Relaxed structures from a DFT study of interstitial O near the interface of Al2O3 on Ga-terminated GaAs(001)

They can include metastable forms and reference structures, such as a clean host or a free molecule. Learned potentials proposed many of the starting structures, and made any amorphous part.

A periodic cell (Al112As96Ga112H4O191, charge -1, net moment 1 μB), relaxed in HSE06:
515
Lattice="11.3358 11.3358 0 -11.3358 11.3358 0 -0.0466 0.1965 31.2178" pbc="T T T"
O 1.772 4.116 0.219
Ga -2.683 8.681 0.157
Ga 8.671 8.695 0.159
Ga -8.719 8.827 0.181
Ga 2.572 8.817 0.227
Ga -3.165 14.087 0.249
O 1.75 15.408 0.197
Ga 0.134 11.237 0.309
Ga 8.166 14.068 0.259
Ga -5.568 16.817 0.31
Ga 5.751 16.764 0.349
Ga 0.103 22.485 0.381
Ga -6.073 11.799 0.483
Ga 5.267 11.821 0.489
Ga 2.854 2.898 0.96
Ga 2.896 14.294 0.998
As 1.319 18.449 1.272
As -1.53 4.292 1.388
As 7.014 7.272 1.44
As -1.507 15.628 1.374
As 1.253 7.149 1.471
As -4.287 7.243 1.462
As -1.45 10.046 1.735
As -7.239 10.06 1.716
As 4.091 10.063 1.699
As -10.011 12.664 1.894
As 1.357 12.666 1.87
As -4.367 12.797 1.865
As 6.984 12.775 1.88
As -1.403 21.218 1.863
As 4.362 4.422 1.965
As 4.308 15.865 2.057
Ga -2.948 17.058 2.835
Ga -2.894 5.741 2.918
Ga -0.124 2.957 2.988
Ga 2.683 5.839 3.033
Ga -5.726 8.583 2.999
Ga 5.59 8.606 2.998
Ga -0.132 14.232 2.984
Ga -0.046 8.528 3.056
Ga 0.25 19.696 3.122
Ga 8.472 11.332 3.19
Ga -2.898 11.363 3.199
Ga 2.408 17.329 3.236
Ga -8.527 11.401 3.3
Ga 2.775 11.355 3.294
Ga -5.62 14.298 3.335
Ga 5.68 14.315 3.288
O 1.023 18.355 4.212
As 1.322 4.343 4.449
As -1.493 7.118 4.446
As -1.503 1.557 4.503
As -7.153 7.229 4.478
As 4.152 7.224 4.461
As -4.346 9.947 4.53
As 6.965 9.972 4.532
As -1.514 12.875 4.515
As 1.343 15.482 4.471
As -1.752 18.375 4.531
As -4.207 4.417 4.564
As 1.319 9.921 4.582
As -9.972 10.014 4.609
As 4.222 12.827 4.607
As -7.108 12.865 4.631
As -4.189 15.769 4.58
Ga 0.149 17.276 5.631
Ga -0.074 0.131 5.917
Ga 2.737 2.954 5.946
Ga -0.074 5.744 5.908
Ga -5.744 5.797 5.889
Ga 5.591 5.809 5.893
Ga -2.899 8.529 5.915
Ga -0.08 11.428 5.917
Ga -2.871 2.947 5.972
Ga -8.54 8.598 5.975
Ga 2.781 8.578 5.982
Ga 8.352 8.582 5.965
Ga -5.691 11.417 5.998
Ga 5.615 11.414 5.991
Ga 2.754 14.196 5.976
Ga -2.804 14.328 6.016
As 4.194 4.37 7.33
As -1.49 9.99 7.324
As 9.857 10 7.318
As 4.182 15.692 7.321
As -1.358 15.774 7.314
As 1.342 1.513 7.374
As -1.457 4.344 7.383
As -4.33 7.161 7.369
As 1.346 7.152 7.359
As 6.982 7.152 7.407
As -7.127 10.021 7.397
As 4.186 10.001 7.396
As 1.325 12.804 7.394
As -4.272 12.878 7.365
As 7.039 12.856 7.373
As 1.377 18.517 7.385
Ga -0.067 2.919 8.798
Ga -2.909 5.743 8.782
Ga 2.785 5.766 8.771
Ga -5.72 8.602 8.798
Ga -0.065 8.599 8.771
Ga 5.594 8.596 8.819
Ga -8.558 11.427 8.792
Ga -2.871 11.426 8.759
Ga 2.757 11.405 8.809
Ga 8.465 11.417 8.754
Ga -5.731 14.276 8.766
Ga -0.102 14.278 8.761
Ga 5.587 14.278 8.762
Ga -2.867 17.037 8.754
Ga 2.784 17.098 8.771
Ga -0.057 19.931 8.773
As 1.369 4.341 10.165
As -1.497 7.183 10.182
As 4.167 7.19 10.227
As -4.282 10.025 10.181
As 1.352 9.988 10.242
As 7.048 10.024 10.181
As -1.474 12.822 10.209
As 4.193 12.838 10.189
As 9.857 12.817 10.214
As -7.137 12.85 10.192
As -4.315 15.673 10.215
As 1.366 15.663 10.152
As 7.012 15.666 10.218
As -1.503 18.518 10.174
As 4.185 18.527 10.21
As 1.358 21.346 10.226
Ga -0.039 17.104 11.535
Ga 2.754 2.92 11.581
Ga -5.725 5.793 11.62
Ga -0.042 5.77 11.553
Ga 5.614 5.789 11.619
Ga -2.897 8.608 11.615
Ga 8.438 8.601 11.609
Ga -5.695 11.429 11.594
Ga 5.637 11.429 11.595
Ga -2.931 14.199 11.625
Ga 8.402 14.2 11.628
Ga 2.747 14.252 11.573
Ga 2.766 8.586 11.697
Ga -0.051 11.434 11.654
Ga 11.291 11.433 11.654
Ga 2.775 19.927 11.671
As -1.442 4.313 12.927
As -1.439 15.652 12.92
As 4.149 4.353 12.962
As -7.081 10.037 13.038
As 4.255 10.037 13.044
As 4.146 15.686 12.956
As 1.328 18.463 13.046
As 1.378 1.535 13.061
As 1.323 7.122 13.066
As -4.349 7.256 13.051
As 6.985 7.257 13.051
As -1.457 9.977 13.059
As -4.342 12.799 13.11
As 6.992 12.798 13.11
As 1.378 12.867 13.06
As -1.458 21.312 13.053
Ga -2.847 5.761 14.249
Ga -2.845 17.096 14.245
Ga -0.061 2.985 14.443
Ga -8.45 11.494 14.441
Ga 2.884 11.495 14.443
Ga -5.85 14.287 14.408
Ga -0.061 14.322 14.438
Ga 5.483 14.288 14.406
Ga 2.777 17.044 14.448
Ga 2.779 5.704 14.46
Ga -0.03 8.589 14.505
Ga -2.9 11.318 14.496
Ga 8.436 11.316 14.495
Ga -0.027 19.922 14.493
Ga -5.788 8.619 14.59
Ga 5.549 8.617 14.594
As -4.35 4.447 15.586
As -4.348 15.784 15.585
As -1.497 7.047 15.835
As -9.753 9.957 15.785
As 1.584 9.957 15.789
As -1.464 12.83 15.804
As 9.871 12.828 15.805
As -1.496 18.385 15.83
As 4.003 7.209 15.9
As 4.002 18.546 15.893
As 1.358 4.313 15.965
As -7.224 12.987 15.998
As 4.112 12.988 15.999
As 1.36 15.651 15.959
As -4.248 9.956 16.086
As 7.088 9.957 16.087
Ga -3.118 14.229 16.896
Ga 8.217 14.228 16.898
Ga -5.721 5.831 17.047
Ga 5.618 5.83 17.049
Ga -11.11 11.527 16.977
Ga 0.226 11.529 16.978
Ga -5.521 11.736 17.226
Ga 5.814 11.737 17.23
Ga 0.163 5.978 17.334
Ga -3.134 8.026 17.348
Ga 0.163 17.315 17.328
Ga -3.132 19.362 17.346
Ga 2.378 2.722 17.612
Ga 2.378 14.06 17.611
Ga 2.644 8.586 17.697
Ga 2.645 19.92 17.692
O 0.904 7.681 17.917
O -4.343 13.116 17.896
O 6.994 13.115 17.898
O 0.903 19.017 17.915
O -4.674 7.165 17.961
O 6.664 7.166 17.962
H 5.017 16.102 18.048
H -6.315 16.1 18.051
O -10.044 12.57 18.192
O 1.292 12.571 18.192
O -0.163 10.41 18.435
O -0.164 21.746 18.436
O -2.628 3.685 18.466
O -2.63 15.024 18.464
O -7.024 8.389 18.654
O 4.313 8.392 18.656
O -6.536 11.222 18.695
O 4.799 11.225 18.7
Al -0.233 8.704 18.816
Al -0.232 20.041 18.814
O -0.083 5.079 18.931
O -1.911 8.015 18.865
O -0.083 16.416 18.926
O -1.91 19.351 18.863
O 2.823 3.884 19.012
O 2.823 15.22 19.011
O -9.011 9.983 19.219
O 2.325 9.983 19.221
Al -5.521 7.617 19.548
Al 5.814 7.62 19.549
Al -3.789 13.776 19.503
Al 7.547 13.774 19.505
Al -10.213 11.29 19.555
Al 1.124 11.29 19.555
Al -1.309 3.875 19.689
Al -1.31 15.214 19.686
Al -7.31 9.748 19.793
Al 4.026 9.75 19.797
Al 1.379 4.75 20.132
Al -6.119 12.119 20.109
Al 5.215 12.121 20.115
O -4.951 15.117 20.084
O 6.385 15.116 20.084
Al -6.953 15.381 20.084
Al 4.383 15.381 20.085
Al 1.378 16.088 20.128
O 4.925 6.059 20.232
O 4.926 17.392 20.231
O -2.205 2.308 20.323
O 1.886 6.592 20.294
O -4.411 12.088 20.322
O 6.924 12.089 20.327
O -2.204 13.644 20.319
O 1.887 17.929 20.291
O 0.339 3.169 20.358
O -3.992 6.91 20.404
O -5.263 9.304 20.447
O 0.339 14.507 20.354
O -3.993 18.25 20.405
O 6.071 9.306 20.451
Al -2.454 7.69 20.582
O -0.02 8.594 20.591
Al -2.455 19.03 20.58
O -0.018 19.933 20.589
O -6.981 13.561 20.686
O 4.354 13.564 20.692
Al -4.109 5.2 20.811
O -0.434 11.278 20.78
O 10.901 11.281 20.782
Al -4.111 16.539 20.809
O -2.295 4.915 20.865
O -2.297 16.254 20.86
Al 3.47 6.691 21.049
O -9.478 12.22 21.002
O 1.859 12.221 21.001
Al 3.471 18.026 21.048
O -2.597 9.369 21.113
O 8.739 9.373 21.11
O -7.498 8.441 21.167
O 3.837 8.442 21.169
Al -4.003 10.5 21.207
Al 7.332 10.503 21.212
O -7.052 11.015 21.182
O 4.282 11.017 21.189
O 3.089 4.653 21.283
O 3.089 15.99 21.283
Al 0.575 7.071 21.413
Al -1.595 12.458 21.353
Al 9.739 12.459 21.36
Al 0.577 18.41 21.41
Al -0.931 9.798 21.592
O 0.301 16.634 21.645
Al -0.93 21.134 21.591
Al 0.898 2.204 21.672
O 0.303 5.295 21.652
Al 0.9 13.542 21.667
Al -7.944 12.518 21.815
Al 3.39 12.521 21.823
O -1.447 7.139 22.049
O -1.448 18.48 22.046
Al -6.307 9.266 22.248
O -2.766 11.576 22.226
O 8.568 11.577 22.233
Al 5.027 9.268 22.25
Al -1.347 5.266 22.393
Al -1.348 16.606 22.387
O -4.578 5.204 22.528
O -4.578 16.543 22.527
O -0.567 1.844 22.624
O -0.566 13.179 22.617
O 2.164 2.739 22.819
O -4.86 10.324 22.843
O 6.474 10.325 22.849
O 2.168 14.072 22.815
O 3.548 6.554 22.92
O 3.551 17.888 22.919
Al 2.986 4.478 23.038
O 1.054 7.683 23.018
O -5.292 7.87 23.038
O 6.041 7.873 23.043
Al 2.99 15.814 23.038
O 1.057 19.02 23.015
O -2.313 3.855 23.315
Al -5.942 6.184 23.331
Al 5.392 6.185 23.331
O -0.582 9.684 23.324
O -4.66 13.448 23.264
O 6.676 13.447 23.273
O -2.312 15.192 23.309
O -0.582 21.021 23.324
O -7.347 12.19 23.451
O 3.99 12.19 23.46
Al -4.103 15.133 23.508
Al 7.232 15.132 23.515
O -7.609 9.404 23.6
O 3.727 9.405 23.603
O -6.702 15.714 23.624
O 4.636 15.71 23.628
Al -0.683 7.622 23.826
Al 2.649 7.921 23.796
Al -3.672 11.682 23.754
Al 7.662 11.683 23.762
Al -0.681 18.962 23.821
Al 2.651 19.255 23.794
Al -1.496 2.457 24.002
O -0.702 5.826 24.023
Al -1.495 13.793 23.993
O -0.702 17.167 24.015
Al -4.194 8.863 24.088
Al 7.135 8.866 24.095
O -9.845 12.016 24.271
O 1.493 12.014 24.267
Al -5.998 12.953 24.274
Al 5.339 12.952 24.284
Al -8.253 10.896 24.449
Al 0.384 10.659 24.471
Al 3.084 10.895 24.455
Al 0.383 21.996 24.474
Al 1.536 2.567 24.609
O 2.023 4.436 24.555
O -3.086 10.19 24.567
O 8.249 10.189 24.57
Al 1.539 13.901 24.604
O 2.026 15.773 24.552
O -2.556 7.813 24.679
O -2.56 19.148 24.682
O -2.569 12.727 24.831
O 8.764 12.728 24.84
O -0.175 14.418 24.944
O -0.178 3.083 24.957
O -9.567 9.686 25.012
O 1.768 9.684 25.012
O -6.025 6.285 25.08
O 5.311 6.285 25.081
O -4.909 11.833 25.201
O 6.425 11.83 25.212
O -4.51 15.549 25.154
O 6.827 15.553 25.16
Al -0.464 4.803 25.393
Al -6.315 15.791 25.412
Al 5.021 15.791 25.418
Al -0.463 16.137 25.379
O 2.321 7.181 25.469
Al -1.85 9.382 25.5
O -6.655 13.983 25.513
O 4.687 13.981 25.524
O 2.321 18.517 25.468
Al -1.851 20.716 25.502
O -0.313 8.172 25.567
O -5.214 8.957 25.618
O 6.116 8.958 25.629
O -0.313 19.513 25.561
O -0.723 10.774 25.821
O -0.724 22.111 25.825
O -7.342 11.402 25.918
O 3.992 11.395 25.932
Al 2.241 5.458 26.013
Al 2.243 16.793 26.014
Al 1.335 8.462 26.229
Al 1.334 19.798 26.228
O -1.939 5.131 26.326
Al -5.468 7.334 26.337
Al 5.863 7.333 26.342
O -1.941 16.461 26.311
O 2.024 2.291 26.369
Al -5.677 10.531 26.36
Al 5.65 10.526 26.38
Al -3.535 12.477 26.41
Al 7.793 12.482 26.419
O 2.027 13.627 26.359
Al -2.366 7.1 26.498
Al -2.373 18.431 26.489
O 3.753 4.865 26.626
Al -7.632 13.063 26.594
Al 3.703 13.063 26.602
O 3.754 16.202 26.631
Al -3.726 4.574 26.723
O 0.624 5.227 26.728
Al -3.723 15.9 26.715
O 0.62 16.561 26.717
O -3.986 6.508 26.815
O -3.99 17.839 26.819
O -3.418 14.106 27.024
O 7.914 14.113 27.032
O -2.453 8.908 27.092
O -2.461 20.243 27.093
O -6.708 7.24 27.576
O 4.617 7.24 27.577
Al -0.795 11.081 27.551
Al 10.53 11.083 27.554
O -4.636 11.485 27.595
O 6.688 11.487 27.608
O 2.087 9.017 27.749
O 2.086 20.351 27.749
Al 0.854 2.301 27.768
O 4.821 9.844 27.849
O -6.509 9.853 27.814
O -2.253 12.02 27.791
O 9.074 12.023 27.79
Al 0.86 13.627 27.759
O -5.303 15.861 27.764
O 6.035 15.872 27.773
O -0.671 3.163 27.987
O -1.386 6.916 27.988
O -10.658 11.898 28.032
O 0.701 11.884 28.013
O -0.668 14.485 27.966
O -1.379 18.248 27.968
Al -0.944 5.172 28.087
Al -0.94 16.5 28.06
Al 4.488 5.541 28.237
O -6.984 13.01 28.207
O 4.34 13.005 28.218
Al 4.486 16.884 28.252
Al -2.332 2.652 28.417
Al -7.58 8.549 28.359
Al 3.742 8.536 28.386
Al -2.326 13.979 28.41
O -0.326 9.693 28.501
O -0.328 21.027 28.498
O -2.739 4.515 28.713
O -2.738 15.845 28.698
Al -1.678 8.545 28.763
Al -6.522 11.305 28.769
Al 4.812 11.311 28.783
Al -1.682 19.875 28.751
Al 1.421 10.348 28.915
Al -9.92 10.358 28.909
O 2.982 5.419 29.042
O 2.965 16.774 29.036
O 1.861 2.845 29.104
O 1.87 14.177 29.085
Al -3.646 11.45 29.207
Al 7.687 11.457 29.218
Al -4.419 4.838 29.281
O -8.326 11.302 29.262
O 3.013 11.296 29.301
Al -4.411 16.178 29.264
Al -8.203 13.057 29.519
Al 3.13 13.059 29.543
O 0.07 16.646 29.548
O 0.078 5.332 29.577
O -5.713 5.968 29.745
O 5.637 5.988 29.713
O -2.914 9.838 29.706
O 8.427 9.855 29.719
Al 1.704 4.589 29.764
Al 1.701 15.916 29.753
O -3.048 13.184 29.863
O 8.289 13.183 29.865
O -7.72 8.561 30.038
O 3.516 8.48 30.061
O -5.332 11.449 30.067
O 6.004 11.452 30.079
H -0.574 12.265 30.385
O -1.592 19.045 30.431
O -1.556 7.72 30.46
H 10.642 12.168 30.505
O 1.169 10.12 30.691
O 1.191 21.479 30.686
O 6.908 15.537 30.91
O -4.426 15.564 30.904
O -7.401 13.302 31.04
Ga -0.488 6.253 31.136
O 3.948 13.322 31.054
Ga -0.481 17.602 31.082
